Computed values

Task: estimate the HSE result for a near-interface O vacancy in a-SiO2/β-Ga2O3(-201) (3.0 Å from interface 2 on the β-Ga2O3 side, 4-fold Ga-coordinated site) (remark: one site in one model; this method missed its lab check).
Answer: isotropic Ga-69 hyperfine coupling of the atom with the most spin (charge state -1) 4769.5 MHz